LaScO3 perovskite (biaxially strained (111) film, ε = +2%, space group P21/c, pseudo-cubic frame with a ≤ b ≤ c) was studied in PBEsol on r2SCAN+rVV10 geometries (remark: not checked against measurements), where its a-axis Born effective charge averaged over the La atoms equals 4.32 e, its mean Born effective charge Z*_bb of La equals 4.32 e, its average dynamical effective charge of lanthanum in the c direction equals 3.94 e, its a-axis Born effective charge averaged over the Sc atoms equals 4.06 e, its mean Born effective charge Z*_bb of Sc equals 4.06 e and its average dynamical effective charge of scandium in the c direction equals 4.02 e.